Relaxed structures from a DFT study of SiClF3 adsorbed on Si-terminated HfSi(210) (axes b < c < a)

They can include metastable forms and reference structures, such as a clean host or a free molecule. Learned potentials proposed many of the starting structures, and made any amorphous part.

A slab (ClF3Hf24Si25), relaxed in rev-vdW-DF2 with the first 20 atoms held:
53
Lattice="11.48 0 0 -4.7718 9.3161 0 0 0 25" pbc="T T F"
Si 0.788 1.233 6
Si 4.815 4.577 6
Si -1.598 5.891 6
Si 2.429 9.235 6
Hf 9.566 1.217 6.156
Hf 3.223 2.393 6.156
Hf 7.18 5.875 6.156
Hf 0.837 7.051 6.156
Hf 6.514 2.595 6.669
Hf 0.172 3.771 6.669
Hf 4.129 7.253 6.669
Hf -2.214 8.428 6.669
Si 4.923 0.411 6.825
Si 8.95 3.754 6.825
Si 2.537 5.069 6.825
Si 6.564 8.412 6.825
Si 2.329 3.303 8.543
Si 7.395 4.618 8.543
Si -0.057 7.961 8.543
Si 5.009 9.276 8.543
Hf 0.737 1.108 8.761
Hf 4.685 4.614 8.758
Hf -1.648 5.767 8.762
Hf 2.299 9.274 8.751
Hf 4.03 1.339 9.241
Hf 9.174 2.483 9.248
Hf 1.643 5.999 9.241
Hf 6.791 7.143 9.252
Si -2.309 8.416 9.35
Si 6.449 2.527 9.372
Si 0.077 3.759 9.35
Si 4.065 7.19 9.356
Hf 2.236 3.337 11.181
Hf 7.363 4.533 11.187
Hf -0.153 7.994 11.179
Hf 4.981 9.189 11.192
Si 2.557 7.984 11.337
Si -0.148 2.078 11.354
Si 4.947 3.32 11.363
Si -2.537 6.733 11.357
Hf 1.585 0.085 11.625
Hf -0.792 4.75 11.626
Hf 4.353 5.901 11.62
Hf 6.739 1.242 11.68
Si 3.971 1.191 12.047
Si 9.046 2.562 12.04
Si 1.607 5.854 12.062
Si 6.649 7.199 12.064
F 6.796 0.989 14.147
Cl 4.561 8.948 14.945
Si 7.852 0.918 15.36
F 8.374 2.377 15.633
F 7.02 0.433 16.607

A slab (ClF3Hf24Si25), relaxed in rev-vdW-DF2 with the first 20 atoms held:
53
Lattice="11.48 0 0 -4.7718 9.3161 0 0 0 25" pbc="T T F"
Si 0.788 1.233 6
Si 4.815 4.577 6
Si -1.598 5.891 6
Si 2.429 9.235 6
Hf 9.566 1.217 6.156
Hf 3.223 2.393 6.156
Hf 7.18 5.875 6.156
Hf 0.837 7.051 6.156
Hf 6.514 2.595 6.669
Hf 0.172 3.771 6.669
Hf 4.129 7.253 6.669
Hf -2.214 8.428 6.669
Si 4.923 0.411 6.825
Si 8.95 3.754 6.825
Si 2.537 5.069 6.825
Si 6.564 8.412 6.825
Si 2.329 3.303 8.543
Si 7.395 4.618 8.543
Si -0.057 7.961 8.543
Si 5.009 9.276 8.543
Hf 0.737 1.109 8.759
Hf 4.685 4.613 8.759
Hf -1.649 5.768 8.763
Hf 2.299 9.274 8.754
Hf 4.03 1.34 9.239
Hf 1.643 6 9.241
Hf 9.174 2.485 9.251
Si 0.077 3.76 9.349
Hf 6.791 7.144 9.253
Si -2.309 8.417 9.349
Si 6.449 2.528 9.373
Si 4.066 7.189 9.356
Hf 2.236 3.337 11.179
Hf 7.365 4.532 11.191
Hf -0.154 7.995 11.182
Hf 4.981 9.19 11.186
Si -0.15 2.079 11.35
Si 2.555 7.984 11.338
Si 4.947 3.323 11.363
Si -2.538 6.734 11.363
Hf 1.583 0.086 11.623
Hf -0.795 4.748 11.624
Hf 4.353 5.905 11.625
Hf 6.741 1.243 11.683
Si 3.967 1.196 12.04
Si 9.049 2.556 12.054
Si 1.605 5.85 12.055
Si 6.647 7.205 12.068
F 6.76 0.94 14.154
F 3.191 8.161 15.029
Cl 0.219 8.123 15.241
Si 1.961 9.109 15.28
F 6.932 0.541 16.651

A slab (ClF3Hf24Si25), relaxed in rev-vdW-DF2 with the first 20 atoms held:
53
Lattice="11.48 0 0 -4.7718 9.3161 0 0 0 25" pbc="T T F"
Si 0.788 1.233 6
Si 4.815 4.577 6
Si -1.598 5.891 6
Si 2.429 9.235 6
Hf 9.566 1.217 6.156
Hf 3.223 2.393 6.156
Hf 7.18 5.875 6.156
Hf 0.837 7.051 6.156
Hf 6.514 2.595 6.669
Hf 0.172 3.771 6.669
Hf 4.129 7.253 6.669
Hf -2.214 8.428 6.669
Si 4.923 0.411 6.825
Si 8.95 3.754 6.825
Si 2.537 5.069 6.825
Si 6.564 8.412 6.825
Si 2.329 3.303 8.543
Si 7.395 4.618 8.543
Si -0.057 7.961 8.543
Si 5.009 9.276 8.543
Hf 0.738 1.109 8.767
Hf 4.685 4.613 8.754
Hf -1.646 5.765 8.762
Hf 2.299 9.271 8.752
Hf 4.028 1.338 9.243
Hf 9.179 2.486 9.249
Hf 1.641 5.995 9.24
Hf 6.794 7.143 9.251
Si 6.45 2.527 9.354
Si 0.077 3.758 9.368
Si 4.066 7.185 9.353
Si -2.305 8.415 9.351
Hf 2.237 3.332 11.184
Hf 7.367 4.524 11.186
Hf -0.146 7.99 11.181
Hf 4.984 9.185 11.186
Si -2.535 6.726 11.337
Si 2.566 7.98 11.348
Si -0.151 2.075 11.367
Si 4.946 3.321 11.358
Hf 1.59 0.085 11.627
Hf 6.734 1.239 11.619
Hf 4.359 5.901 11.621
Hf -0.794 4.746 11.686
Si 9.026 2.525 12.047
Si 1.622 5.853 12.048
Si 3.989 1.188 12.062
Si 6.654 7.201 12.064
F -1.008 4.921 14.149
F 8.127 5.349 15.117
Cl -1.469 7.661 15.192
Si -1.829 5.693 15.295
F -1.321 5.091 16.659

A slab (ClF3Hf24Si25), relaxed in rev-vdW-DF2 with the first 20 atoms held:
53
Lattice="11.48 0 0 -4.7718 9.3161 0 0 0 25" pbc="T T F"
Si 0.788 1.233 6
Si 4.815 4.577 6
Si -1.598 5.891 6
Si 2.429 9.235 6
Hf 9.566 1.217 6.156
Hf 3.223 2.393 6.156
Hf 7.18 5.875 6.156
Hf 0.837 7.051 6.156
Hf 6.514 2.595 6.669
Hf 0.172 3.771 6.669
Hf 4.129 7.253 6.669
Hf -2.214 8.428 6.669
Si 4.923 0.411 6.825
Si 8.95 3.754 6.825
Si 2.537 5.069 6.825
Si 6.564 8.412 6.825
Si 2.329 3.303 8.543
Si 7.395 4.618 8.543
Si -0.057 7.961 8.543
Si 5.009 9.276 8.543
Hf 0.737 1.109 8.76
Hf 4.685 4.613 8.759
Hf -1.649 5.767 8.763
Hf 2.299 9.274 8.753
Hf 4.03 1.339 9.24
Hf 1.643 5.999 9.242
Hf 9.174 2.485 9.251
Hf 6.791 7.144 9.252
Si -2.309 8.416 9.35
Si 6.449 2.528 9.371
Si 0.077 3.759 9.35
Si 4.066 7.188 9.356
Hf 2.236 3.337 11.18
Hf 7.365 4.531 11.19
Hf -0.154 7.994 11.181
Hf 4.981 9.19 11.186
Si 2.556 7.984 11.336
Si -0.149 2.079 11.351
Si 4.947 3.322 11.364
Si -2.539 6.734 11.361
Hf 1.583 0.085 11.624
Hf -0.795 4.748 11.626
Hf 4.353 5.904 11.625
Hf 6.742 1.243 11.678
Si 3.969 1.194 12.043
Si 9.048 2.555 12.054
Si 1.605 5.851 12.058
Si 6.647 7.205 12.067
F 6.755 0.91 14.15
F 0.516 8.254 14.949
F 3.091 8.104 15.083
Si 1.843 9.05 15.234
Cl 6.568 0.577 17.054
